Simulation summary

With DFT-r2SCAN, we obtain for a recoiling O atom in HfO2 (monoclinic baddeleyite structure, axes a < b < c, β = 99°, bonded to 3 Hf, 192-atom cell at 0 K, kicked about 3° off [-100], 59° from pointing at a bonded neighbour, on a line that passes 1.0 Å from the Hf atom 3.4 Å ahead, one trajectory after a recoil of 42.8 eV) (remark: not checked against measurements; the pseudopotentials are a few % off in the closest collision) a potential energy over the perfect crystal's (at the trajectory's highest frame) of 33.94 eV.
With rev-vdW-DF2, we obtain for Al(acac)(CH3)2* dissociating to Al(acac)(CH3)* + CH3* at Mo(321) (acac: acetylacetonate) a Al-C distance in the transition state (breaking bond) of 2.73 Å, a magnitude of the transition state's imaginary frequency (rigid slab) of 177 cm-1, a net Bader charge on the adsorbate in the transition state of -1.10 e and a zero-point correction to the forward barrier of -0.05 eV.
With LAK on r2SCAN geometries, we obtain for a Zn atom (bonded to 5 O at 1.96 to 2.17 Å) in In-Ga-Zn oxide (amorphous, 2:1:2 metal atomic ratio) (defect-free, quenched sample 7) (remark: such values missed their lab check; a learned potential made the glass) a quadrupole coupling C_Q of ⁶⁷Zn of -8.5 MHz.
Calculations on the point defect Cr_{Zn} in ordered ZnSe0.25S0.75 in P-43m, no. 215 (an ordered alloy) with DFT-r2SCAN yield a distance from the Cr atom to its nearest neighbour, S (charge +1) of 2.32 Å, a displacement of the Cr atom from the lattice site (charge +1) of 0.13 Å, a distance from the Cr atom to its nearest neighbour, S (charge 0) of 2.38 Å, a displacement of the Cr atom from the lattice site (charge 0) of 0.11 Å, a distance from the Cr atom to its nearest neighbour, S (charge -1) of 2.41 Å and a displacement of the Cr atom from the lattice site (charge -1) of 0.22 Å.
Calculations on a Co_Si substitutional defect at the Σ5 (310)[001] symmetric tilt GB in NiSi2 (fluorite) (one solute atom per 0.92 nm²) with DFT-r2SCAN (remark: not checked against measurements; a lower, rearranged form isn't counted; the fracture surfaces are metastable; the cut leaves faces that lie above the crystal's plain ones) yield a Rice-Wang change in the work of separation per solute atom (negative if embrittling) (solute left where the cleavage finds it) of 0.67 eV, a change in the work of separation per area (solute left where the cleavage finds it) of 0.12 J/m² and a free-surface segregation energy from a substitutional site in bulk NiSi2 (negative if bound) (solute left where the cleavage finds it) of 0.65 eV.
With DFT-HSE06, we obtain for a H_{i}-Mg_{Ti} pair in rutile (TiO2) (charge 0, spin 1/2, about C1 symmetry) (remark: this charge is never the stable one) a net spin on all the H atoms of 0.00 electrons, a net spin on all the Mg atoms of 0.00 electrons, a net spin on all the O atoms of 1.05 electrons and a net spin on all the Ti atoms of -0.05 electrons.
With DFT-PBEsol, we obtain for Zn6 cluster on Cu(111) (unreacted with the surface) (remark: the same calculation in r2SCAN+rVV10 missed its lab check; a larger cell may hold a lower, longer shape) an energy of the heaped or upright form less the flat-lying form of 0.09 eV.
Calculations on CH2N/Mo3Si(110) (Si-terminated, Si precoverage 17.7 nm⁻²) (1.35 nm² cell) with RPBE//rev-vdW-DF2 (remark: the same calculation in rev-vdW-DF2 missed its lab check on clean surfaces; the surface itself rearranges; the layer rearranges into a higher form than its reference, and a lower one may exist; the search may have missed a lower arrangement of the layer) yield a formation energy (against CH4(g), NH3(g) and H2(g)) of 1.64 eV and a change in adsorption energy from the clean surface (positive if weaker) of -0.14 eV.
Calculations on Si-site V near the boundary between SiO2 and polar-face 4H-SiC (1.3 Å into the 4H-SiC from interface 2, the C face, (000-1), of 4H-SiC against SiO2, at a site bonded to 4 C) with DFT-HSE06 (remark: one site in one model; one charge is only metastable; includes a wider rearrangement of the stack; not converged with the cell's size) yield a transition level above valence band of 4H-SiC (-1/-2) of 3.46 eV, a transition level below conduction band of 4H-SiC (-1/-2) of -0.32 eV, a transition level above valence band of amorphous SiO2 (-1/-2) of 5.82 eV, a transition level below conduction band of amorphous SiO2 (-1/-2) of 1.65 eV, a transition level above valence band of 4H-SiC (-1/-3) of 3.41 eV and a transition level below conduction band of 4H-SiC (-1/-3) of -0.27 eV.
Calculations on an O atom (bonded to 3 In and 1 Ga; 3.46 Å from the defect) at interstitial H (charge -1; as a hydroxyl; nearest metals In at 2.5 Å, In at 2.6 Å, In at 2.8 Å, In at 3.0 Å and In at 3.3 Å) in amorphous In-Ga oxide (In:Ga = 3:1) with DFT-r2SCAN (remark: such values missed their lab check; a learned potential made the glass; it may ionize in a larger cell; metals trap two of the electrons, and in HSE06 such forms are almost never as stable as charge +1) yield a quadrupole coupling C_Q of ¹⁷O of 1.81 MHz and a field-gradient asymmetry η of 0.68.
With r2SCAN with HSE06 band edges, we obtain for the point defect Ba_{Ge} in rutile GeO2 (with the pure elements as reservoirs) (remark: not checked against measurements) a formation energy with Fermi level in mid gap of 7.55 eV and a most stable charge with Fermi level in mid gap of -1 e.
Calculations on an unsupported 6-cation-layer ZrO2 (-111) slab cleaved from the monoclinic P21/c phase (with 2 H2O taken up on each face, doped with 2 Al for Zr and 1 O vacancy per 44 Å² cell, dopants in the outermost cation layer) with one-shot HSE06 on r2SCAN+rVV10 orbitals and geometries (remark: not checked against measurements; includes a lasting rearrangement of the host; sensitive to the arrangement of H; the k-mesh can miss a band edge) yield an ionisation energy (face near the dopants) of 6.61 eV, an ionisation energy (far face) of 7.34 eV, an electron affinity (face near the dopants) of 1.23 eV, an electron affinity (far face) of 1.96 eV and a calculated band gap (counting any surface states) of 5.4 eV.
With PBE0-D3(BJ) on r2SCAN+rVV10 geometries, we obtain for the reaction Si-N + HBr → Si-Br + H-N of one molecule with one Si-N bond in amorphous Si4O5N2 (at one 1.62 Å bond picked for a low transition state, with the attacked Si bonded to 4 N, and the leaving N to 2 Si at an angle of 142° to the bond) (remark: a learned potential made the glass; the attacked bond doesn't fully break) a calculated gap of the cell at Γ (in the product) of 6.13 eV.
With DFT-HSE06, we obtain for Al on Si's site next to interstitial Li in alpha-quartz SiO2 in P3221 (charge +1, spin 1/2, about C1 symmetry, nucleus: O with 2 Si at 1.60 to 1.64 Å, 2.52 Å from the atom with the most spin) (remark: HSE06, which gave the structure, may spread the hole too far) an isotropic ¹⁷O hyperfine coupling a of -14.1 MHz, an axial ¹⁷O hyperfine coupling b (A∥ = a + 2b) of -16.6 MHz, a quadrupole coupling eQVzz/h of ¹⁷O of -4.75 MHz, a field-gradient asymmetry η of 0.44, a net spin on the atom (in its Voronoi cell) of 0.091 electrons and a net s spin on the atom (in its PAW sphere) of 0.002 electrons.
Calculations on N on O's site next to Ta on Hf's site in HfZrO4 in Pc (polar orthorhombic phase, Hf and Zr in alternate (001) planes, charge -1, spin 1/2, on the O site with 2 Hf and 2 Zr at a mean 2.19 Å, about C1 symmetry) with DD-PBE0 on HSE06 geometries yield a net spin on all the Hf atoms of 0.02 electrons, a net spin on all the N atoms of 0.02 electrons, a net spin on all the O atoms of 0.21 electrons, a net spin on all the Ta atoms of 0.63 electrons and a net spin on all the Zr atoms of 0.11 electrons.
With rev-vdW-DF2, we obtain for Ti(OiPr)4 adsorbed on bare Al(111) (coverage 0.69 per nm², intact) a shortest bond from adsorbate O to surface Al of 1.86 Å.